Measurements on unstrained InGaZnO4 (R-3m) find a band gap of 3.5 eV (single crystal). At the HSE06 level, InGaZnO4 (space group R3m) (-1% uniaxial strain along [0001]) shows a calculated smallest direct gap of 3.054 eV.